{"compound": "4H-carborundum", "system": "Be-for-C substitution (Be_C), at the k site of the C sublattice, magnetization 2 μB (charge state +2) and 3 μB (charge state +1), metastable geometry in charge state +2", "method": "HISS", "remark": "it has rearranged away from the named sites; one charge is never the lowest (negative U); one vibration describes it poorly; the carrier moves to other atoms on the way, and a lower barrier may exist; such barriers missed their lab check, and real ones can be far lower", "Marcus barrier for electron capture in charge state +2 [eV]": 0.40}
{"compound": "aluminium nitride (AlN)", "system": "N vacancy (V_N), spin magnetic moments of 0 and 1 μB in charge states -1 and -2, respectively", "method": "DD-r2SCAN", "remark": "the spin is unsure; a lower electronic state was found; the carrier changes its orbital on the way; a real capture probably passes through an excited state; such barriers missed their lab check, and real ones can be far lower", "Marcus barrier for electron capture in charge state -1 [eV]": 0.01}
{"compound": "β-gallia", "space_group": "C2/m, No. 12", "system": "N interstitial defect (N_i), M_tot = 2 μ_B at q = +1, M_tot = 1 μ_B at q = 0, metastable state at q = +1", "method": "DFT-r2SCAN", "remark": "the host also self-traps holes; such barriers missed their lab check, and real ones can be far lower", "E_b (Marcus), hole capture, q = 0 [eV]": 0.00}
{"compound": "gallium(III) nitride (GaN)", "system": "F interstitial defect (F_i), spin magnetic moments of 1 and 0 μB in charge states 0 and -1, respectively", "method": "HISS", "remark": "one charge is never the lowest (negative U); from an extrapolated curve; such barriers missed their lab check, and real ones can be far lower", "Marcus barrier for electron capture in charge state 0 [eV]": 0.15, "hole capture barrier E_b (classical, CCD, initial charge state q = -1) [eV]": 0.07, "E_b (Marcus), hole capture, q = -1 [eV]": 0.06}